Simulation summary

compound & system & method & remark & quadrupole coupling C_Q of ¹⁷O [MHz] \\
\hline
amorphous phase of InGaZnO$_{4}$ (270 K/ps quench) & O atom (bonded to 2 In and 2 Ga; 3.58 Å from the defect) at interstitial H (charge +1; as a hydroxyl; nearest metals Zn at 2.3 Å, In at 2.6 Å, Ga at 2.6 Å, Zn at 2.7 Å and In at 3.0 Å) & HSE06 on r2SCAN geometries & such values missed their lab check; a learned potential made the glass & 4.67 \\